Calculated properties

## adsorbed Ru cluster of size n = 6 on Ta(110), unreacted adsorbed state
DFT (PBEsol) results
remark: the same calculation in r2SCAN+rVV10 missed its lab check
energy of the heaped or upright form less the flat-lying form: 2.58 eV

## Ta3 on S-deficient monolayer MoS2 (freestanding, one S vacancy per 16 top S sites), unreacted adsorbed state
rev-vdW-DF2 results
remark: the same calculation in r2SCAN+rVV10 missed its lab check; rests on an intact structure that is metastable against reacting with the surface; the flat form isn't level
energy of the heaped or upright form less the flat-lying form: 0.86 eV

## Mg_4 on single-layer WSe2, unreacted adsorbed state
rev-vdW-DF2 results
remark: the same calculation in r2SCAN+rVV10 missed its lab check
energy of the heaped or upright form less the flat-lying form: 0.08 eV

## cluster of 4 platinum atoms on the ruthenium (0001) surface with a quarter monolayer of oxygen ordered (2×2) in hcp hollow sites, unreacted adsorbed state
RPBE results
remark: the same calculation in r2SCAN+rVV10 missed its lab check; a larger cell may hold a lower, longer shape; rests on an intact structure that is metastable against reacting with the surface
energy of the heaped or upright form less the flat-lying form: 0.52 eV

## adsorbed Co cluster of size n = 4 on Rh(111), unreacted adsorbed state
r²SCAN+rVV10 results
remark: this method missed its lab check; the slab's magnetism may be an artefact
energy of the heaped or upright form less the flat-lying form: 1.07 eV

## cluster of 6 W atoms on the bare AlN(10-10) surface, unreacted adsorbed state
rev-vdW-DF2 results
remark: the same calculation in r2SCAN+rVV10 missed its lab check; a larger cell may hold a lower, longer shape; the flat form isn't level
energy of the heaped or upright form less the flat-lying form: 0.22 eV

## adsorbed Al cluster of size n = 5 on W(110), unreacted adsorbed state
DFT (PBEsol) results
remark: the same calculation in r2SCAN+rVV10 missed its lab check
energy of the heaped or upright form less the flat-lying form: 0.96 eV

## adsorbed Ta cluster of size n = 5 on Ti(0001), unreacted adsorbed state
RPBE results
remark: the same calculation in r2SCAN+rVV10 missed its lab check; the slab's magnetism may be an artefact
energy of the heaped or upright form less the flat-lying form: 1.25 eV

## adsorbed Pt cluster of size n = 5 on Cu(111), unreacted adsorbed state
r²SCAN+rVV10 results
remark: this method missed its lab check; a larger cell may hold a lower, longer shape
energy of the heaped or upright form less the flat-lying form: 1.27 eV

## cluster of 5 Au atoms on graphene, unreacted adsorbed state
rev-vdW-DF2 results
remark: the same calculation in r2SCAN+rVV10 missed its lab check; a larger cell may hold a lower, longer shape
energy of the heaped or upright form less the flat-lying form: -0.01 eV

## Ag_6/F-TiN(111) (full F layer on the next N sites), unreacted adsorbed state
r²SCAN+rVV10 results
remark: this method missed its lab check; a larger cell may hold a lower, longer shape; an idealized termination
energy of the heaped or upright form less the flat-lying form: 0.13 eV

## Nb_4 on monolayer h-BN, unreacted adsorbed state
DFT (PBEsol) results
remark: the same calculation in r2SCAN+rVV10 missed its lab check
energy of the heaped or upright form less the flat-lying form: 0.44 eV

## adsorbed Ag cluster of size n = 5 on Al(111), unreacted adsorbed state
RPBE results
remark: the same calculation in r2SCAN+rVV10 missed its lab check
energy of the heaped or upright form less the flat-lying form: 0.39 eV

## 2-atom Cu cluster on hydroxylated α-Al2O3(0001), with 15.3 bridging OH per nm², unreacted adsorbed state
r²SCAN+rVV10 results
remark: this method missed its lab check; may include a change of the surface itself
energy of the heaped or upright form less the flat-lying form: -0.93 eV

## a 5-atom Rh cluster on β-Si3N4(10-10) with 4.5 NH2 and 4.5 NH per nm², unreacted with the surface
DFT (PBEsol) results
remark: the same calculation in r2SCAN+rVV10 missed its lab check; may include a change of the surface itself; an atom lies within the surface; the flat form isn't level
energy of the heaped or upright form less the flat-lying form: -2.18 eV

## a 6-atom W cluster on Pt(111), unreacted with the surface
RPBE results
remark: the same calculation in r2SCAN+rVV10 missed its lab check; rests on an intact structure that is metastable against reacting with the surface
energy of the heaped or upright form less the flat-lying form: -0.03 eV

## adsorbed Bi cluster of size n = 6 on Mo(110), unreacted adsorbed state
RPBE results
remark: the same calculation in r2SCAN+rVV10 missed its lab check
energy of the heaped or upright form less the flat-lying form: 4.14 eV

## supported Sb_4 cluster on bare m-HfO2(-111), unreacted adsorbed state
r²SCAN+rVV10 results
remark: this method missed its lab check; the flat form isn't level
energy of the heaped or upright form less the flat-lying form: -0.39 eV

## Cu2/(OH + H)/Si(100)-(2×1) (one pair on each dimer, all OH on the same side of the row), unreacted adsorbed state
r²SCAN+rVV10 results
remark: this method missed its lab check; an atom lies within the surface
energy of the heaped or upright form less the flat-lying form: 0.28 eV

## cluster of 2 Rh atoms on the bare MgO(100) surface, unreacted adsorbed state
rev-vdW-DF2 results
remark: the same calculation in r2SCAN+rVV10 missed its lab check
energy of the heaped or upright form less the flat-lying form: 0.35 eV

## cluster of 4 W atoms on the bare GaN(10-10) surface, unreacted adsorbed state
rev-vdW-DF2 results
remark: the same calculation in r2SCAN+rVV10 missed its lab check; rests on an intact structure that is metastable against reacting with the surface; the flat form isn't level
energy of the heaped or upright form less the flat-lying form: 0.55 eV

## Cu5 cluster adsorbed on the bare WC(0001) surface with W termination, unreacted adsorbed state
DFT (PBEsol) results
remark: the same calculation in r2SCAN+rVV10 missed its lab check
energy of the heaped or upright form less the flat-lying form: 1.01 eV

## cluster of 3 rhodium atoms on a silanized, (101)-oriented α-cristobalite SiO2 substrate with 2.4 trimethylsilyloxy and 2.4 OH groups per square nanometre, unreacted adsorbed state
r²SCAN+rVV10 results
remark: this method missed its lab check; may include a change of the surface itself; an atom lies within the surface; rests on an intact structure that is metastable against reacting with the surface; the flat form isn't level
energy of the heaped or upright form less the flat-lying form: 0.15 eV

## Pt_6/θ-TaN(0001)-Ta (clean surface, Ta-terminated), unreacted adsorbed state
r²SCAN+rVV10 results
remark: this method missed its lab check; a larger cell may hold a lower, longer shape; the program warned about an electronic state; the slab's magnetism may be an artefact
energy of the heaped or upright form less the flat-lying form: 2.54 eV

## Ti_6 on β-Mo2N-structured tetragonal W2N(001), bare surface, unreacted adsorbed state
r²SCAN+rVV10 results
remark: this method missed its lab check; a larger cell may hold a lower, longer shape; rests on an intact structure that is metastable against reacting with the surface; the slab's magnetism may be an artefact; the surface is metastable, as it has a lower form
energy of the heaped or upright form less the flat-lying form: 1.55 eV

## adsorbed Ru cluster of size n = 5 on Ag(111), unreacted adsorbed state
RPBE results
remark: the same calculation in r2SCAN+rVV10 missed its lab check; the program warned about an electronic state; its magnetic state differs between methods
energy of the heaped or upright form less the flat-lying form: -0.45 eV